First-principles data

| Formula | Space group | Case | Theory | Remark | Result |
|---|---|---|---|---|---|
| Sn₃Pb₃TeSe₅ | Cm, #8 | - | DFT-r2SCAN | doubtful: it includes the strain energy of another functional's geometry | enthalpy of mixing ΔH_mix from the P3̄m1 end members PbSnTe₂ and PbSnSe₂ 4.680 meV/atom |
| Al₄CoFe₂ | I4/mmm, #139 | neutral Co vacancy, 28 atoms per supercell, pure elements as reference | DFT-HSE06 | doubtful: it includes the strain energy of another functional's geometry | formation enthalpy 1.19 eV |
| Fe2Pt2Ni5 | - | (100) film, about 12 Å thick (on the ordered crystal's own axes), with Mn for the outermost Ni | DFT-HSE06 | - | density of states within about 0.2 eV of the Fermi energy 0.356 states/eV per atom; spin polarization ratio near the Fermi energy -29.98 %; max. atomic spin moment m_s 4.100 μ_B |
| gersdorffite-Pca21 (nickel arsenic sulfide) | - | (010) face, 11.2 Å thick film | r2SCAN+rVV10 | doubtful: it includes the strain energy of another functional's geometry | surface energy per unit area 0.95 J/m^2 |
| Al₄Ga₂InN₇ | R3m, #160 | neutral N vacancy (site 4 of 7), supercell of 42 atoms | optB88-vdW | - | calculated largest energy gap near the Fermi level 0.885 eV; calculated highest occupied to lowest unoccupied eigenvalue gap 0.123 eV |
| LiO₂Cl | - | Br dopant on a Cl site in a sheet, site fraction 1/8 | MS2 | doubtful | E_vac − E_CBM 1.75 eV |
| U₂PN₂ | P3̄m1, #164 | (101̄1) face, 11.6 Å thick film | DFT (LDA) | - | net magnetization 0.31 μB/atom |
| HfTiN2 | C2/m | - | DFT (LDA) | - | calculated band-gap energy 0.00 eV |
| Al₈PAs₅Sb₂ | Pm, #6 | neutral antisite As on the Al sublattice (site 2 of 8), supercell of 48 atoms | DFT-HSE06 | - | calculated largest energy gap near the Fermi level 0.848 eV; calculated highest occupied to lowest unoccupied eigenvalue gap 0.848 eV |
| double perovskite La₂MgGeO₆ | - | Eu dopant on a La site, site fraction 1/6 | DSH | - | calculated highest occupied to lowest unoccupied eigenvalue gap 6.949 eV; M_tot per cell 6 μ_B; max. atomic spin moment m_s 5.995 μ_B |
| Ir₄WMo₃Zr₄Hf₄ | P4̄3m, #215 | - | DFT-PBEsol | - | mean atomic volume 17.3 Å^3/atom |
| SnTa | - | (001)-oriented film, ca. 11 Å thick, outermost tin exchanged for gallium | DFT-HSE06 | - | work function 4.11 eV |
| Ge4S2SeTe | P21/m | (010) surface, 7.8 Å film | DFT-r2SCAN | - | VBM depth below vacuum 4.82 eV |
| Ti4NbMo3C4 | R3m | neutral H interstitial, 24-atom cell | DFT-r2SCAN | - | maximum atomic displacement in the host lattice 0.006 angstrom |
| SbSeCl | R3̄m, #166 | atomically thin sheet, N = 2 layers | TASK | - | calculated lowest direct bandgap 2.353 eV |
| AlFeGe | I4mm, #107 | neutral antisite Al on the Ge sublattice, supercell of 27 atoms | v2-sregTM | - | density of states within about 0.4 eV of the Fermi energy 0.172 states/eV per atom; spin polarization ratio near the Fermi energy 88.02 %; M_tot per cell 8.016 μ_B; max. atomic spin moment m_s 1.083 μ_B |